| formula | case | method | remark | result |
|---|---|---|---|---|
| PtH(CH₃)(cod)(g) + AlH₃(g) → PtH₂(cod)(g) + AlH₂(CH₃)(g) | cod: 1,5-cyclooctadiene | PW6B95-D3(BJ) on a saddle from the learned potential OrbMol-v2 | not checked against measurements; DFT didn't confirm this saddle | transition-state electronic energy relative to the separated reactants (singlet path, step 2 of 2) -94.6 kJ/mol |
| homogeneous gas-phase silylation step RhCl₃ + Si₂Cl₆ → Rh(SiCl₃)Cl₂ + SiCl₄ | - | ωB97M-V on a saddle from the learned potential OrbMol-v2 | not checked against measurements; DFT didn't confirm this saddle; a ground state's spin is unsure | transition-state electronic energy relative to the separated reactants (singlet path) 75.1 kJ/mol |
| the gas-phase oxidative addition Cu(acac) + CH4 → CuH(acac)(CH3) | acac: acetylacetonate | PW6B95-D3(BJ) on a saddle from the learned potential OrbMol-v2 | not checked against measurements; DFT didn't confirm this saddle | transition-state electronic energy relative to the separated reactants (triplet path) 374.9 kJ/mol |
| addition reaction CrO₂Cl₂ + HI → CrO(OH)Cl₂I in the gas phase | - | ωB97M-V on a saddle from the learned potential OrbMol-v2 | not checked against measurements; DFT didn't confirm this saddle | transition-state electronic energy relative to the separated reactants (singlet path) -3.9 kJ/mol |